Simulation summary

Within TASK, an O vacancy with one extra H atom near the interface between (001)-oriented bixbyite In2O3 and an amorphous Al2O3 overlayer (0.0 Å deep in bixbyite-phase In2O3, relative to interface 1) (remark: one site in one model; shallow levels aren't counted; the passivant doesn't stay bonded at the defect; a nearby site is lower; a lower state of another sort isn't counted) is found to have a stable defect charge at EF = 0, with EF measured from the VBM of bixbyite In2O3 of 3 e and a stable charge state with the Fermi level at the conduction band minimum of bixbyite In2O3 of 1 e.